First-principles data

Q: What does DFT (r2SCAN) give for the Tc2WNb (110) surface (Fm-3m, No. 225)?
A: The surface energy is 2.77 J/m2.

Q: What does DFT (r2SCAN) give for the (103) surface of Mn2NiBe (P4/nmm)?
A: The surface energy is 2.29 J/m2.

Task: estimate the DFT (r2SCAN) result for the Al3Zn3N5 (0001) surface (R3m, No. 160) (remark: may be polar).
Answer: surface energy 1.44 J/m2

Task: estimate the r2SCAN+rVV10 result for the (100) surface of NO2F (Cmcm).
Answer: surface energy 0.08 J/m2

Task: estimate the DFT (r2SCAN) result for the (1-11) surface of K4ZnSeS2 (P-1).
Answer: surface energy 0.26 J/m2

Q: What does DFT (r2SCAN) give for the BeTaB (103) surface (I4_1md, No. 109)?
A: The surface energy is 3.67 J/m2.

Task: estimate the DFT (r2SCAN) result for the AlRu4Ge3 (110) surface (P4/mmm, No. 123).
Answer: surface energy 1.69 J/m2

Task: estimate the DFT (r2SCAN) result for the (110) surface of TaBP2O9 (I-4c2).
Answer: surface energy 1.24 J/m2

Task: estimate the r2SCAN+rVV10 result for the CsRuC3N3 (111) surface (P4bm, No. 100) (remark: may be polar).
Answer: surface energy 0.99 J/m2

Task: estimate the r2SCAN+U result for the NbFeO4 (102) surface (P2_12_12, No. 18).
Answer: surface energy 1.05 J/m2

Task: estimate the DFT (r2SCAN) result for the AlAuCd2S4 (110) surface (I-42m, No. 121).
Answer: surface energy 0.40 J/m2

Task: estimate the r2SCAN+rVV10 result for the C10H17 (11-1) surface (P-1, No. 2).
Answer: surface energy 0.10 J/m2